1. trigonal C8NbSi7 (space group P3m1, no. 156), Ga-for-Si substitution (Ga_{Si}) (site 6 of 7), 4.76% Ga: RPBE DOS near EF (about ±0.4 eV) 0.124 states/eV per atom
2. rhombohedral Be2IP (space group R3m, no. 160), freestanding sheet, 2 layers: r2SCAN+D3(BJ)-ATM (remark: doubtful) E_vac − E_VBM 5.35 eV
3. orthorhombic GeSiTaTi (space group Pmmn, no. 59): DFT (r2SCAN) DOS near EF (about ±0.2 eV) 0.423 states/eV per atom
4. GeSe2, sheet: DFT (PBE) length of lattice vector a 3.627 angstrom, thickness between the outermost atoms 3.033 angstrom